| Compound | Case | Functional | Remark | Result |
|---|---|---|---|---|
| α-quartz SiO2 | H-H pair (H_{i}–H_{i}), charge -1, spin 1/2, about C2 symmetry, nucleus: O with 2 Si at 1.61 Å, 3.07 Å from the atom with the most spin, mean of 2 alike | PBEsol on HSE06 geometries | this charge is never the stable one | isotropic hyperfine parameter a for ¹⁷O -1.64 MHz; uniaxial hyperfine constant b of the oxygen-17 nucleus (A∥ = a + 2b) -0.62 MHz; ¹⁷O NQCC -5.17 MHz; local spin population from Voronoi analysis 0.004 electrons |
| monoclinic HfO2 | Co-for-Hf substitution (Co_{Hf}), charge -2, spin 3/2, about C1 symmetry, nucleus: O with 3 Hf at 2.10 to 2.19 Å and 1 Co at 2.22 Å, 2.22 Å from the atom with the most spin | hybrid DFT (HSE06) | - | isotropic hyperfine parameter a for ¹⁷O -9.62 MHz; uniaxial hyperfine constant b of the oxygen-17 nucleus (A∥ = a + 2b) -2.02 MHz; ¹⁷O NQCC -0.71 MHz; η_EFG 0.06; local spin population from Voronoi analysis 0.025 electrons; PAW-sphere s spin population of the atom 0.003 electrons |